[rev-vdW-DF2] Ba2Al4Si3Ge (C222), Sb substituting for Si (5-fold site), 1 in 9: electronic density of states near the Fermi level (within about 0.4 eV) = 0.366 states/eV per atom
[HSE06] Ti3PtO (I4/mcm), neutral O vacancy defect, supercell size: 40 atoms: electronic density of states near the Fermi level (within about 0.4 eV) = 0.664 states/eV per atom